Calculations on orthorhombic ScGaAl₃As₅ in #44 with DFT (LDA) yield a volume of 23.2 Å³ per atom.
Calculations on hexagonal NaIBr₂ in #194 with WC yield a volume of 38.0 Å³ per atom.
Calculations on rhombohedral CaLaAsTe in #160 with r²SCAN+D3(BJ) yield a volume of 30.6 Å³ per atom.
Calculations on tetragonal Na₂HgSiSe₄ in #121 with r²SCAN+SOC yield a volume of 24.2 Å³ per atom.